* rock-salt EuTe in Fm3̄m, no. 225: PBE+D3 ΔEf -1.72 eV atom⁻¹; vs lab value: formation enthalpy = -389.9 kJ/mol
* Li2EuGeS4 in I-42m: r2SCAN+D4 ΔEf -1.43 eV atom⁻¹